Simulation summary

Calculations on Ni2Si on AlN(0001) with r2SCAN with HSE06 band edges (remark: this method failed its lab check) yield a Schottky barrier to the conduction band of 2.66 eV and a Schottky barrier to the valence band of 2.95 eV.